Ti5Si1.5Ga1.5 (No. 193), random solid solution by DFT-r2SCAN → mean nearest neighbour distances (Ti–Si) 2.67 Å, mean nearest neighbour distances (Ti–Ga) 2.70 Å, mean nearest neighbour distances (Si–Si) 3.10 Å, mean nearest neighbour distances (Si–Ga) 3.07 Å, mean nearest neighbour distances (Ga–Ga) 3.05 Å
VxMn1−xB (x = 0.5) (No. 63), random solid solution by DFT-r2SCAN → mean nearest neighbour distances (V–B) 2.23 Å, mean nearest neighbour distances (Mn–B) 2.22 Å